| compound | space group | theory | result |
|---|---|---|---|
| RbLa2Ti2TaO10 | P4mm | r2SCAN | hole effective mass in the ab plane 2.6 m0; hole effective mass along the c axis 15 m0 |
| IrBr2Cl6 | C2/c | r2SCAN+rVV10 | hole effective mass along the c axis 0.72 m0; effective mass of holes in the b direction 40 m0; m_h* (⊥ bc plane) 43 m0 |